tetragonal titanium cobalt nickel germanide (TiCoNi2Ge2) (P4mm, no. 99), lattice fixed to that of TiPdNi2Ge2 by optB86b-vdW → calculated bandgap 0.00 eV
monoclinic Ag-Rh-Ni-Al compound Ag3Rh3Ni6Al4 (Cm, no. 8) by PBEsol → density of states within about 0.4 eV of the Fermi energy 0.895 states/eV per atom
triclinic Hf-Pt-Zn-Cd compound Hf4Pt4Zn3Cd (P-1, no. 2), (010)-plane biaxial strain: +2.4% by r2SCAN → calculated bandgap 0.00 eV
HfVF6 (Fm-3m) by WC → calculated bandgap 1.59 eV
Zr4FeNiBi2 (Pm) by PBEsol → density of states within about 0.2 eV of the Fermi energy 0.790 states/eV per atom
orthorhombic Ba-Mg-Zn-In compound Ba6MgZn2In3 (Immm, no. 71) by r2SCAN → density of states within about 0.4 eV of the Fermi energy 0.740 states/eV per atom
rhombohedral CuSiAsS (R3m, no. 160) by MACE-MPA-0+D3(BJ) (machine-learned potential) → minimum optical phonon frequency ω_min at the Γ point (imaginary modes negative) 77.62 cm^-1
Sr4Sb2S (I4/mmm) by vdW-DF2 → Debye temperature from elastic constants 193.3 K
brookite titanium dioxide (Pbca, no. 61) by r2SCAN → average electron effective mass 1.37 m_e; vs measured: TiO2 (anatase, I41/amd): electron mass = 1 m_e (smallest effective mass, slightly oxygen-deficient)
GeH3BCl5PPb (P21/m), at 1 GPa by PBEsol+D3 → calculated bandgap 0.94 eV
orthorhombic calcium copper phosphide (CaCu4P2) (Cmmm, no. 65) by MS2 → density of states within about 0.2 eV of the Fermi energy 0.277 states/eV per atom
orthorhombic calcium gallium telluride (CaGa2Te4) (Cccm, no. 66) by r2SCAN → harmonic mean of the directional hole effective masses 0.458 m_e
Mo2Co5NiAl4 (I4/mmm) by PBEsol → minimum optical phonon frequency ω_min at the Γ point (imaginary modes negative) 141.7 cm^-1
rhombohedral manganese tin selenide (Mn3Sn2Se2) (R-3m, no. 166), AFM stacking of FM (0001) layers by r2SCAN → magnetization M 0.00 μB/atom
orthorhombic La-Ni-Al compound LaNi2Al5 (Immm, no. 71) by PBEsol → density of states within about 0.2 eV of the Fermi energy 0.344 states/eV per atom
trigonal Cd3ZnSSe3 (P3m1, no. 156), +1.5% strain applied along the [1-100] axis by HSE06 → calculated minimum vertical band gap 1.535 eV, strain energy Es 0.746 meV/atom, σ_uniaxial (tensile > 0) 0.687 GPa
triclinic Ag2Al2STe3 (P1, no. 1) by HSE06 → average volume per atom 28.2 Å³/atom
trigonal Ni-Ag-Pd-In compound NiAgPd2In2 (P3m1, no. 156), (11-20)-plane biaxial strain: +1% by PBEsol → average volume per atom 16.1 Å³/atom
cubic Zr4Rh4Sb3As (P-43m, no. 215) by HSE06 → E_form -1.29 eV/atom
rhombohedral Mg3Hg2SeTe4 (R3m, no. 160) by r2SCAN → average volume per atom 32.9 Å³/atom
orthorhombic Cd-Au-Ga compound CdAuGa (Pnma, no. 62) by PBEsol → density of states within about 0.4 eV of the Fermi energy 0.298 states/eV per atom
K3RbHgP2 (R3m) by r2SCAN → E_form -0.48 eV/atom
tetragonal Eu-Sc-Pt compound Eu3ScPt4 (P4/mmm, no. 123) by SevenNet-0 (machine-learned potential) → E_form -1.01 eV/atom
trigonal H2Ca2O3 (P-3m1, no. 164), -0.8% strain applied along the [11-20] axis by rev-vdW-DF2 → strong-absorption edge at α = 10 × 10⁴ cm⁻¹ 5.004 eV, optical reflectivity at a wavelength of 589 nm 8.292 %, optical constant n at 589 nm 1.809, imaginary part of the refractive index at 589 nm 0.000, optical constant n at 193 nm 1.891, imaginary part of the refractive index at 193 nm 0.431
MoCo4Al5 (P4/mmm) by PBEsol → minimum optical phonon frequency ω_min at the Γ point (imaginary modes negative) 99.07 cm^-1
monoclinic Ba4SiF4 (C2/m, no. 12) by PET-MAD-S 1.6 (machine-learned potential) → G_VRH 9.02 GPa, Young's modulus (Voigt–Reuss–Hill average) 24.67 GPa, VRH Poisson's ratio 0.368, aggregate compressional wave velocity VP 3.241 km/s, transverse wave speed cT in a polycrystalline solid 1.483 km/s, Debye temperature from elastic constants 161.2 K
NiCo2Sn2 (Pmma), on the lattice of NiCo2Ge2 by PBEsol → density of states within about 0.2 eV of the Fermi energy 0.667 states/eV per atom, spin polarization around the Fermi energy -0.57 %, largest single-site spin moment (m_max) 0.170 Bohr magnetons
Au4In3Sn3 (P2/c) by r2SCAN → calculated density 10.31 g cm⁻³, mean nearest-neighbour distance 2.800 Å, length of lattice vector a 6.747 Å, length of lattice vector b 8.983 Å, c-axis lattice parameter 7.918 Å, angle β between the conventional lattice vectors a and c 92.08 deg
Cu9In4 (P-43m), at 7.5 GPa by MN12-SX → calculated bandgap 0.00 eV
monoclinic Ba2BiTaO6, +1.5% strain along the [001] axis, no transverse cell relaxation by TASK → strong-absorption edge at α = 10 × 10⁴ cm⁻¹ 4.297 eV, optical reflectivity at a wavelength of 589 nm 13.57 %, optical constant n at 589 nm 2.167, imaginary part of the refractive index at 589 nm 0.000, optical constant n at 193 nm 2.538, imaginary part of the refractive index at 193 nm 1.417
monoclinic Ca2WSeO8 (P2/c, no. 13) by N12-SX → calculated bandgap 6.00 eV
monoclinic Sr2CoB2O6 (C2/m, no. 12), (001)-plane biaxial strain: +3% by PET-OMat-S (machine-learned potential) → strain energy Es 15.10 meV/atom, mean in-plane normal stress in the tension-positive convention 6.209 GPa